{"compound": "C at the Σ17 [001] (530) STGB in W (bcc)", "system": "at interstitial sites, 1.14 atoms nm⁻² of solute", "method": "r²SCAN + Landauer transport", "remark": "this method missed its lab check on pure metals' clean boundaries; may not be converged", "solute contribution to the specific grain boundary resistance [fΩ m²]": -0.21, "resistance-area product [fΩ m²]": 1.33, "R̄ [%]": 52.8, "Landauer–Büttiker conductance per unit area [×10¹⁵ S/m²]": 0.3958}